DFT results

* trigonal SnCs₂F₆ (space group P3̄m1, trigonal): r2SCAN clamped-ion dielectric permittivity ε(∞) 2.25
* orthorhombic PbK₂O₃ (space group Cmc2₁, orthorhombic): HSE06 clamped-ion dielectric permittivity ε(∞) 3.17, frequency of the lowest-lying optic mode at the zone centre 75 cm-1, maximum zone-center phonon frequency with LO-TO splitting 633 cm-1
* cubic CoCs₃F₆ (space group Fm3̄m, cubic): r2SCAN clamped-ion dielectric permittivity ε(∞) 2.48, frequency of the lowest-lying optic mode at the zone centre -9 cm-1, maximum zone-center phonon frequency with LO-TO splitting 591 cm-1